| Formula | Symmetry | System | Functional | Remark | Quadrupole coupling eQVzz/h of ⁹¹Zr [MHz] |
|---|---|---|---|---|---|
| monoclinic zirconium dioxide | P2_1/c | defect pair of a H interstitial defect and a H interstitial defect, charge -1, spin 1/2, about C1 symmetry, nucleus: Zr with 7 O at 2.11 to 2.29 Å and 1 H at 2.40 Å, with the most spin | r2SCAN on HSE06 geometries | not checked against measurements; this charge is never the stable one; the sign means little, as η is near 1 | 16.5 |